DFT (r2SCAN) gives an extra Rh atom in amorphous SiO2 of ordinary density, built by bond switching (charge +1, mean over cells' lowest sites) (remark: this method missed its lab check; the glass is a bond-switching model) a distance from Rh to its nearest neighbor of 2.38 angstrom.